DFT results

r²SCAN run on AuSb2 (Pa-3) finished: phonon energy below which half of the resistivity at 77 K lies = 7.1 meV